With DFT (PBEsol), we obtain for C2 N3 Zr5 (R-3m) (+1.2% (0001) biaxial strain) a strain perpendicular to the (0001) plane of -0.761 %.

With DFT (PBE), we obtain for N1 V1 (P63mc) (+0.5% (0001) biaxial strain) a strain perpendicular to the (0001) plane of -0.401 %.

With r2SCAN meta-GGA, we obtain for Bi1 Li1 O6 Ti2 (R3) (+2% (0001) biaxial strain) a strain perpendicular to the (0001) plane of -0.821 %.

With DFT (PBEsol), we obtain for wurtzite CdTe (P63mc) (-0.5% biaxial strain in the (0001) plane) a strain perpendicular to the (0001) plane of 0.400 %.

Calculations on W3MoS3Se5 (P3m1) (-2.4% biaxial strain in the (0001) plane) with PBE+D3(BJ) yield a strain perpendicular to the (0001) plane of 0.888 %.

With DFT (PBEsol), we obtain for In1 Mo3 Se3 (P63/m) (-1% (0001) biaxial strain) a strain perpendicular to the (0001) plane of 0.239 %.

Calculations on ZrMoN2 (P-3m1) (+1% biaxial strain in the (0001) plane) with DFT (PBEsol) yield a strain perpendicular to the (0001) plane of -0.549 %.

With DFT (PBEsol), we obtain for Ta2MoCo9 (R3m) (-1.6% biaxial strain in the (0001) plane) a strain perpendicular to the (0001) plane of 0.996 %.

With DFT (PBE), we obtain for ordered Zn0.5Hg0.5Te (R3m) (-1% (0001) biaxial strain) a strain perpendicular to the (0001) plane of 0.678 %.

With DFT-LDA, we obtain for Mg1 Sc7 (P-6m2) (-2.4% (0001) biaxial strain) a strain perpendicular to the (0001) plane of 1.790 %.

Calculations on Mo4S5Se3 (P3m1) (-2.4% biaxial strain in the (0001) plane) with PBE+D3(BJ) yield a strain perpendicular to the (0001) plane of 0.899 %.

With DFT (PBEsol), we obtain for Cd5 S6 Zn1 (P3m1) (+0.5% (0001) biaxial strain) a strain perpendicular to the (0001) plane of -0.434 %.

Calculations on Co3 In1 Pb1 S2 (R-3m) (-3% (0001) biaxial strain) with DFT (PBEsol) yield a strain perpendicular to the (0001) plane of 1.837 %.

With r2SCAN meta-GGA, we obtain for As3 Ga2 In3 P2 (R3m) (-0.5% (0001) biaxial strain) a strain perpendicular to the (0001) plane of 0.266 %.

With DFT (PBEsol), we obtain for TaTi4C5 (R-3m) (+1.5% biaxial strain in the (0001) plane) a strain perpendicular to the (0001) plane of -0.868 %.

Calculations on ordered Mg0.5Zn0.5O (R3m) (+0.8% (0001) biaxial strain) with DFT (PBEsol) yield a strain perpendicular to the (0001) plane of -0.602 %.